When the 96 O atoms in low-density a-InGaZnO4 (ρ = 4.75 g/cm³) (pristine structure from quench run 3) is calculated with r2SCAN (remark: not checked against measurements; a learned potential made the glass), the mean initial-state O 1s binding-energy shift (of the 4 bonded to 2 In and 2 Zn, relative to the mean of all) is -0.07 eV, the mean initial-state O 1s binding-energy shift (of the 5 bonded to 3 In, relative to the mean of all) is -0.45 eV, the mean initial-state O 1s binding-energy shift (of the 3 bonded to 3 In and 1 Zn, relative to the mean of all) is 0.02 eV, the mean initial-state O 1s binding-energy shift (of the 15 bonded to 1 In and 2 Ga, relative to the mean of all) is 0.19 eV, the mean initial-state O 1s binding-energy shift (of the 14 bonded to 1 In, 1 Ga and 1 Zn, relative to the mean of all) is -0.09 eV and the mean initial-state O 1s binding-energy shift (of the 3 bonded to 1 In, 1 Ga and 2 Zn, relative to the mean of all) is 0.57 eV.